Computed values

Formula  Space group  Method  Remark  c-axis length [Å]
Ti2SrCaO6  P4mm, No. 99  PBE  doubtful  8.038